Calculated properties

[LDA] B2PSb (R3m): theoretical Eg = 0.39 eV
[optB88-vdW] ordered Cs2Sr2As0.5P0.5Bi (I4mm): theoretical lowest direct bandgap = 0.875 eV
[WC] TiMo2Cr (P4/mmm): theoretical Eg = 0.00 eV
[r2SCAN+D3(BJ)-ATM] NbTaV (Imma): average DOS within approximately ±0.4 eV of the Fermi level = 1.157 states/eV per atom, E_mix (ref. NbV2 and NbTa2, both Fd-3m) = 7.969 meV atom⁻¹